Simulation summary

According to r2SCAN+rVV10, the band of the antisymmetric Mo-O stretch of O bonded to Hf and Mo (one mode per cell) at the reacting site after the step O-H* + MoO2Cl2 → O-MoO2Cl* + HCl on amorphous HfO2 with 6.7 OH per nm² (1.2 nm² cell) (remark: such values missed their lab check in r2SCAN+rVV10; one small patch, and a learned potential made the glass; the product may have lower forms) has a ν̃_harm of 789 1/cm and a harmonic wavenumber after deuteration (H → D) of 800 1/cm.
According to r2SCAN+rVV10, the band of the torsion of CH3 bonded to three Mo (mixed with the rock of CH3 bonded to three Mo; one mode per cell) at the reacting site after the step AlMe3 → AlMe2* + Me* on bare Mo(110) (1.1 nm² cell) (remark: such values missed their lab check in r2SCAN+rVV10; the product may have lower forms) has a ν̃_harm of 480 1/cm and a harmonic wavenumber after deuteration (H → D) of 342 1/cm.